DFT results

Task: estimate the PBEsol result for a Pb_In center in cubic InGa₂ [Fd3̄m, No. 227] (1 out of 8).
Answer: substitution energy 0.01 eV

Task: estimate the r2SCAN result for hexagonal YNi₂In [P6₃/mmc, No. 194].
Answer: DOS near EF (about ±0.4 eV) 0.647 states/eV per atom

Q: What does PBEsol give for a (001)-oriented wolframite-type magnesium molybdate surface (9.8 Å thick layer)?
A: The E_vac − E_CBM is 4.89 eV.

Task: estimate the PBEsol result for a (101)-oriented tetragonal Ti₃Nb₂Ru₅ surface [P4/mmm, No. 123] (9.0 Å thick layer).
Answer: work function Φ 4.06 eV

Q: What does HSE06 give for an Al_Si center in tetragonal Rh₂AgSi [P4/mmm, No. 123] (1 out of 8)?
A: The DOS near EF (about ±0.4 eV) is 0.346 states/eV per atom.

Q: What does r2SCAN give for a Se_Sb center in triclinic ordered InAs₀.₇₅Sb₀.₂₅ [P1, No. 1] (1 out of 4)?
A: The unit-cell edge length a is 6.214 Å, the unit-cell parameter b is 7.610 Å, the unit-cell parameter c is 11.67 Å, the mean dopant-site bond length (CN = 4) is 2.776 Å and the ΔV_atom/V_atom is -0.279 %.

Task: estimate the MGGAC result for a S_O center (site 2 of 3) in orthorhombic CaMg₃O₄ [Pmmm, No. 47] (1 out of 16).
Answer: computed max. energy gap near EF 5.023 eV and computed HOMO-LUMO energy gap ΔEHL 5.023 eV

Q: What does TM give for Ca2MgPd3As4 [P-4m2]?
A: The DOS near EF (about ±0.4 eV) is 0.364 states/eV per atom.

Q: What does PBEsol give for rhombohedral ZnCdSn₂O₆ [R32, No. 155]?
A: The median of the optical transition energies is 7.684 eV and the hole effective mass (harmonic mean over directions) is 1.618 m_e.

Q: What does MS-PBEl give for a V_La⁰ center (site 3 of 3) in monoclinic La₄Sb₃O₄ [C2, No. 5] (supercell size: 33 atoms)?
A: The DOS near EF (about ±0.4 eV) is 0.243 states/eV per atom.

Task: estimate the HSE06 result for a (110)-oriented tetragonal Mg₅Pd₄In₄ surface [I4/m, No. 87] (8.6 Å thick layer) (remark: doubtful: it includes the strain energy of another functional's geometry).
Answer: surface energy per unit area 0.75 J/m²

Q: What does HSE06 give for a (112̄0)-oriented trigonal CsInVCl₆ surface [P312, No. 149] (13.0 Å thick layer) (remark: not the ground state)?
A: The computed band gap is 2.40 eV.

Q: What does sX-LDA give for monoclinic Rb₂MoO₂S₂ [C2/c, No. 15]?
A: The computed minimum direct energy gap is 2.928 eV.

Task: estimate the HSE06 result for a Li_Ge center in cubic In₂Ge₂O₇ (indium germanate) [Fd3̄m, No. 227] (1 out of 8).
Answer: computed max. energy gap near EF 1.141 eV, computed HOMO-LUMO energy gap ΔEHL 0.220 eV, net μ_spin per cell 3 Bohr magnetons and largest on-site spin moment 0.486 Bohr magnetons
In experiments on undoped In2Ge2O7 (C2/m), the band gap is 4.43 eV.

Q: What does r2SCAN give for orthorhombic LaLuNi₂Sn [Cmmm, No. 65]?
A: The formation energy is -0.53 eV/atom.

Task: estimate the r²SCAN+D3(BJ)+SOC result for a two-dimensional crystal of monoclinic GeSeTe [C2/m, No. 12] (1-layer).
Answer: formation energy -0.02 eV/atom

Task: estimate the PET-OMat-S+D3(BJ) (machine-learned potential) result for Mg2Ge2Sb3As [C2].
Answer: Voigt–Reuss–Hill shear modulus 18.89 GPa, polycrystalline Young's modulus (Hill) 49.66 GPa, highest zone-center phonon frequency of the computed cell 287.7 cm^-1, ΔE_mix vs. I4̄2d MgGeAs₂ and I4̄2d MgGeSb₂ 5.610 meV per atom, Poisson's ratio (Voigt–Reuss–Hill average) 0.315 and aggregate compressional wave velocity VP 3.943 km s⁻¹

Q: What does PBEsol give for a H_N center (site 4 of 4) in rhombohedral Hf₃Ti₄N₇ [R3̄m, No. 166] (x_H = 14.3%)?
A: The DOS near EF (about ±0.4 eV) is 0.391 states/eV per atom.

Q: What does r2SCAN give for an Ag_Cu center (next to 3 Cu and 9 Pt) in trigonal Pt₂Cu [P3m1, No. 156] (1 out of 12)?
A: The unit-cell edge length a is 5.465 Å, the unit-cell parameter c is 6.659 Å, the mean dopant-site bond length (CN = 12) is 2.785 Å and the ΔV_atom/V_atom is 0.926 %.

Q: What does HSE06 give for a N_O center (next to 2 Al and 1 Pt) in tetragonal PtAlO₄ [I4₁md, No. 109] (1 out of 16)?
A: The DOS near EF (about ±0.4 eV) is 0.316 states/eV per atom.

Task: estimate the PBEsol result for a V_Nb⁰ center in tetragonal Nb₂Cr [I4/mmm, No. 139] (27-atom cell, Nb-rich growth conditions).
Answer: defect formation enthalpy ΔHf 3.57 eV

Q: What does HSE06 give for the (112̄0) surface plane of rhombohedral KIrF₆ (potassium hexafluoroiridate(V)) [R3̄m, No. 166] (7.6 Å thick layer)?
A: The computed band gap is 1.95 eV.

Q: What does PBEsol give for the (010) surface of Ta2SnO6 [C2/m] (7.7 Å film)?
A: The E_vac − E_CBM is 3.13 eV.

Q: What does HSE06 give for a (101)-oriented tetragonal Ta₅WRu₄ surface [P4/mmm, No. 123] (9.4 Å thick layer)?
A: The work function Φ is 4.36 eV.